Simulation summary

## C [Fd-3m], S on C's site next to interstitial H, charge 0, spin 1/2, about Cs symmetry, nucleus: S with 1 H at 1.28 Å and 4 C at 1.71 to 1.78 Å, part of the defect and with the most spin
HSE06 results
remark: the isotropic part lacks core polarization
³³S HFC tensor principal component (smallest in magnitude): 64.8 MHz
³³S principal hyperfine coupling constant of intermediate magnitude: 67.7 MHz
³³S A-tensor eigenvalue with the largest absolute value: 145 MHz

## w-AlN, vacancy–S complex (VAl–SN), charge -1, spin 1/2, about C1 symmetry, nucleus: S with 3 Al at 2.21 to 2.24 Å, part of the defect, 3.0 Å from the atom with the most spin
HSE06 results
remark: the isotropic part lacks core polarization
³³S HFC tensor principal component (smallest in magnitude): 19.9 MHz
³³S principal hyperfine coupling constant of intermediate magnitude: 20.0 MHz
³³S A-tensor eigenvalue with the largest absolute value: 33.1 MHz